Simulation summary

With r²SCAN+rVV10, we obtain for LaPbTlBr$_6$ [P-31c] a magnitude of the La quadrupole coupling constant of 6.62 MHz, a highest ν$_{NQR}$(La) of 1.42 MHz, an electric field gradient V$_{zz}$ at Br of -10.2 ×10²¹ V/m², an EFG asymmetry parameter η at the Br site of 0.74, a magnitude of the Br quadrupole coupling constant of 76.3 MHz and a highest ν$_{NQR}$(Br) of 41.5 MHz.

With DFT-r2SCAN, we obtain for PaCrPdO$_6$ [P-31c] a magnitude of the O quadrupole coupling constant of 7.81 MHz and a highest ν$_{NQR}$(O) of 2.22 MHz.

With r²SCAN+rVV10, we obtain for C$_{18}$H$_{12}$N$_2$NiS$_2$ [P2$_1$/c] a magnitude of the Ni quadrupole coupling constant of 22.9 MHz, a highest ν$_{NQR}$(Ni) of 11.5 MHz, an electric field gradient V$_{zz}$ at S of 17.8 ×10²¹ V/m², an EFG asymmetry parameter η at the S site of 0.49, a magnitude of the S quadrupole coupling constant of 29.8 MHz and a highest ν$_{NQR}$(S) of 15.5 MHz.

With DFT-r2SCAN, we obtain for KNaSO4 [P-3m1] a magnitude of the S quadrupole coupling constant of 3.08 MHz and a highest ν$_{NQR}$(S) of 1.54 MHz.

With DFT-r2SCAN, we obtain for GaYCaGe [Amm2] a magnitude of the Ge quadrupole coupling constant of 26.2 MHz and a highest ν$_{NQR}$(Ge) of 4.36 MHz.

With r²SCAN+U+rVV10, we obtain for InScMnBr$_6$ [P312] a magnitude of the Sc quadrupole coupling constant of 0.764 MHz, a highest ν$_{NQR}$(Sc) of 0.164 MHz, an electric field gradient V$_{zz}$ at In of -1.12 ×10²¹ V/m², an EFG asymmetry parameter η at the In site of 0.00, a magnitude of the In quadrupole coupling constant of 20.9 MHz and a highest ν$_{NQR}$(In) of 3.48 MHz.

With DFT-r2SCAN, we obtain for GdLiS$_2$ [R-3m] a magnitude of the Gd quadrupole coupling constant of 84.0 MHz, a highest ν$_{NQR}$(Gd) of 42.0 MHz, an electric field gradient V$_{zz}$ at S of -0.30 ×10²¹ V/m², an EFG asymmetry parameter η at the S site of 0.02, a magnitude of the S quadrupole coupling constant of 0.503 MHz and a highest ν$_{NQR}$(S) of 0.251 MHz.

Calculations on GaCuTeS [Cc] with DFT-r2SCAN yield a magnitude of the S quadrupole coupling constant of 11.6 MHz and a highest ν$_{NQR}$(S) of 6.62 MHz.

With DFT-r2SCAN, we obtain for AlZnZr$_3$ [Cmcm] a magnitude of the Al quadrupole coupling constant of 0.434 MHz and a highest ν$_{NQR}$(Al) of 0.130 MHz.

Calculations on Cu$_2$CaRb$_3$F$_9$ [C2] with r²SCAN+U yield a magnitude of the Cu quadrupole coupling constant of 128 MHz and a highest ν$_{NQR}$(Cu) of 67.3 MHz.

With DFT-r2SCAN, we obtain for BaSrNbO4 [I4mm] a magnitude of the Sr quadrupole coupling constant of 29.5 MHz, a highest ν$_{NQR}$(Sr) of 4.92 MHz, an electric field gradient V$_{zz}$ at Nb of 2.28 ×10²¹ V/m², an EFG asymmetry parameter η at the Nb site of 0.00, a magnitude of the Nb quadrupole coupling constant of 17.6 MHz and a highest ν$_{NQR}$(Nb) of 2.94 MHz.

With DFT-r2SCAN, we obtain for GaRu$_5$V$_2$B$_2$ [P4/mbm] a magnitude of the Ga quadrupole coupling constant of 10.6 MHz, a highest ν$_{NQR}$(Ga) of 5.30 MHz, an electric field gradient V$_{zz}$ at B of 0.27 ×10²¹ V/m², an EFG asymmetry parameter η at the B site of 0.30, a magnitude of the B quadrupole coupling constant of 0.267 MHz and a highest ν$_{NQR}$(B) of 0.135 MHz.